First-principles data

Formula; System; Functional; Aluminum-27 nuclear quadrupole coupling eQV_zz/h [MHz]; Voronoi atomic spin population ρ [electrons]
corundum (aluminum(III) oxide); vacancy–C complex (VO–CO), charge -1, spin 1/2, about C1 symmetry, nucleus: Al with 4 O at 1.82 to 2.04 Å and 1 C at 1.88 Å, 3.63 Å from the atom with the most spin; r2SCAN on HSE06 geometries; -17.3; 0.024